Calculated properties

- K2MnNb6Cl18 (R-3): HSE06 theoretical smallest valence-to-conduction band separation at the same k-point 1.57 eV
- C14H14N4O7 (P2_1): HSE06 theoretical smallest valence-to-conduction band separation at the same k-point 2.61 eV, theoretical band-gap energy (incl. SOC) 2.61 eV
- NaCa2LaSe4 (P2/m): HSE06 theoretical smallest valence-to-conduction band separation at the same k-point 2.13 eV, theoretical band-gap energy (incl. SOC) 2.02 eV, theoretical Eg^dir (with SOC) 2.02 eV
- OsBr2Cl6 (P2_1/c): HSE06 theoretical smallest valence-to-conduction band separation at the same k-point 1.55 eV
- Li4FeTaO6 (C2): HSE06 theoretical smallest valence-to-conduction band separation at the same k-point 3.93 eV, theoretical band-gap energy (incl. SOC) 3.85 eV
- IrIn2SnBr (P4/mmm): HSE06 theoretical smallest valence-to-conduction band separation at the same k-point 0.27 eV, theoretical band-gap energy (incl. SOC) 0.36 eV, theoretical Eg^dir (with SOC) 0.36 eV
- CuAuIn2S4 (Fmm2): HSE06 theoretical smallest valence-to-conduction band separation at the same k-point 1.75 eV, theoretical band-gap energy (incl. SOC) 1.76 eV, theoretical Eg^dir (with SOC) 1.76 eV
- C12H11ClN2O (P21): HSE06 theoretical smallest valence-to-conduction band separation at the same k-point 4.21 eV, theoretical band-gap energy (incl. SOC) 4.21 eV